First-principles data

Formula; System; Functional; Remark; Energy of substitutional Ag above the most favourable Ag configuration there [eV]
Ag diffusion along the coincidence interface of Rh(111) with Ti-terminated TiN(111); matched at 16:13 surface cells, rotated by 13.9°, TiN strained by -0.4% and -0.4%; DFT (r2SCAN); "this method missed its lab check; an idealized interface"; 0.00